{"compound": "SrCdGa3", "space_group": "#119", "method": "r²SCAN", "volume [Å³/atom]": 22.1}
{"compound": "Cu30Si2H", "space_group": "#123", "system": "spin-paired calculation", "method": "r²SCAN", "volume [Å³/atom]": 11.2}
{"compound": "Ni3PtGe4", "space_group": "#11", "method": "r²SCAN", "volume [Å³/atom]": 14.1}
{"compound": "PbSnO4", "space_group": "P2/c", "method": "r²SCAN", "volume [Å³/atom]": 12.8}
{"compound": "HfNbC2", "space_group": "R-3m", "method": "r²SCAN", "volume [Å³/atom]": 11.8}
{"compound": "Ag2PbZnTe3S", "space_group": "#8", "method": "r²SCAN+rVV10", "volume [Å³/atom]": 29.8}
{"compound": "MgPt2Al", "space_group": "P4/mmm", "method": "r²SCAN", "volume [Å³/atom]": 15.0}
{"compound": "Sc32NiSb31", "space_group": "Im-3m", "method": "r²SCAN", "volume [Å³/atom]": 23.5}
{"compound": "TiGa2Al", "space_group": "#123", "method": "r²SCAN", "volume [Å³/atom]": 15.3}
{"compound": "ZrSnO3", "space_group": "R-3", "method": "HSE06+D3", "volume [Å³/atom]": 16.6}
{"compound": "Sr6HfO8", "space_group": "Fm-3m", "method": "r²SCAN", "volume [Å³/atom]": 17.3}
{"compound": "Ag24S8ClF7", "space_group": "#146", "method": "r²SCAN", "volume [Å³/atom]": 19.1}